Simulation summary

r2SCAN shifted to the HSE06 gap + spin-orbit coupling run on PbThAs2O8 in C2/m finished: n(0) = 1.85, ε_inf = 3.42, refractive index n (λ = 589 nm) = 1.89, Δn (long-wavelength limit) = 0.086, optical birefringence at 589 nm = 0.092, Abbe's number = 34
r²SCAN run on Zn11NiHf in C2/m finished: magnitude of the Ni quadrupole coupling constant = 5.19 MHz, maximum nickel nuclear quadrupole resonance (NQR) frequency = 2.64 MHz
r²SCAN run on FeMnNbTa in F-43m finished: total magnetic moment per atom = 0.00 μB per atom
r²SCAN run on Cr4AuSe8 in F-43m finished: mean atoms-in-molecules (AIM) basin volume for Au = 25.0 Å³, mean atoms-in-molecules (AIM) basin volume for Cr = 10.6 Å³, mean atoms-in-molecules (AIM) basin volume for Se = 27.0 Å³
HSE06 + spin-orbit coupling run on Ag3AsSe4 in I-42m finished: electron effective mass = 0.10 m₀
r²SCAN run on CuPd3Se6 in R3 finished: volume-specific absorption cross-section σ_abs/V of a small sphere in H₂O (400–700 nm) = 18 μm²/μm³, volume-specific absorption cross-section σ_abs/V of a small sphere in H₂O (700–1350 nm) = 5.1 μm²/μm³
r²SCAN run on In2Ni3La in P-62m finished: minimum nickel–indium bond distance d_min = 2.54 Å, minimum Ni–Ni interatomic distance = 2.55 Å, minimum lanthanum–nickel bond distance d_min = 2.87 Å
r²SCAN run on SnRhHf in F-43m finished: λ at the reflectance dip = 460 nm, reflectivity at the dip wavelength = 46 %
r2SCAN+rVV10 run on PaIn2NaSe4 in P2/m finished: cell volume per atom = 28.0 Å3/atom
r²SCAN run on PdRhLa2 in Amm2 finished: minimum lanthanum–rhodium bond distance d_min = 2.88 Å, minimum rhodium–palladium bond distance d_min = 3.00 Å
r²SCAN run on Pt9Sc2Ba in R-3m finished: minimum Pt–Pt interatomic distance = 2.59 Å, minimum scandium–platinum bond distance d_min = 3.04 Å, minimum barium–platinum bond distance d_min = 3.12 Å
r2SCAN+rVV10 run on RbCeBeSe3 in P21/m finished: E_hull = 82 meV atom⁻¹, cohesive energy per atom = 4.44 eV atom⁻¹, mass per unit volume = 4.34 g/cm^3